* Cl adatom on bcc Mo(211), one per surface cell, 146 Å² surface cell: r²SCAN (remark: not checked against measurements) fraction of reflected electrons with conserved in-plane wavevector 0.85, proportion of electrons scattered into another band on reflection 0.21